MgZn2O3 (space group Cmc21) (+1.5% biaxial strain in the (001) plane) was studied in PET-MAD-S 1.6 (machine-learned potential), where its strain energy per atom equals 3.449 meV per atom and its direction-averaged in-plane stress σ_ip (positive for tension) equals 3.025 GPa.